First-principles data

- wurtzite gallium nitride, Fe_i, charge +3, spin 5/2, about C3v symmetry, nucleus: Ga with 4 N at 1.93 to 2.05 Å, 3.99 Å from the atom with the most spin, mean of 3 alike: hybrid DFT (HSE06) quadrupole coupling eQVzz/h of ⁶⁹Ga 34.1 MHz, field-gradient asymmetry η 0.11, net spin on the atom (in its Voronoi cell) 0.016 electrons, net s spin on the atom (in its PAW sphere) 0.003 electrons, net p spin on the atom (in its PAW sphere) 0.010 electrons, net d spin on the atom (in its PAW sphere) 0.004 electrons